r²SCAN+rVV10 run on H₄Mg₃O₅ in P3̄m1, -2% [11̄00] uniaxial strain finished: electron effective mass = 0.45 electron masses
PBEsol run on NiAg2Cu4 in I4mm, -1.5% biaxial strain in the (001) plane (remark: doubtful) finished: strain normal to the (001) plane = 3.082 %
PBE run on intermetallic Y₂PdInPb₄ in P4/mmm finished: density of states within about 0.2 eV of the Fermi level = 0.530 states/eV per atom
MACE-MPA-0 (machine-learned potential) run on Mg2SnGeO6 in R3, -0.5% biaxial strain in the (0001) plane finished: volume = 11 Å³ per atom
WC run on Co₂GePt₂Si₃ in Pm (remark: doubtful: it includes the strain energy of another functional's geometry) finished: formation energy = -0.6 eV per atom
vdW-DF run on Co₃GeSi₂ in Cmmm, (010) biaxial strain, ε = -2% finished: magnetic moment = 0.2 μB per atom
optB86b-vdW run on Pt₅S₃Se₇ in Cm (remark: doubtful: it includes the strain energy of another functional's geometry) finished: formation energy = -0.4 eV per atom
RPBE run on CdTiN₂ (cadmium titanium nitride) in R3̄m finished: electron effective mass = 1.08 electron masses
PBEsol run on GeSiC2 in R3m, on the lattice of SnSiC2 finished: mean distance to the nearest neighbour = 2.005 Å, mean distance from the Ge site to its 4 nearest neighbours = 2.069 Å
PBEsol run on ScBi₂GaO₆ (scandium bismuth gallium oxide) in R3̄, (0001) biaxial strain, ε = -1% finished: electron effective mass = 0.44 electron masses
optB88-vdW run on intermetallic Mn₂FePd in P4/mmm, in the Mn₂FeNi lattice finished: magnetic moment = 1.9 μB per atom
PBEsol run on B2 BeNi, +1.6% biaxial strain parallel to (001), zero out-of-plane strain finished: density of states within about 0.2 eV of the Fermi level = 0.480 states/eV per atom, mean Fermi velocity = 4.623 10⁵ m/s, energy relative to the unstrained cell = 5.094 meV/atom, mean in-plane stress, positive in tension = 6.136 GPa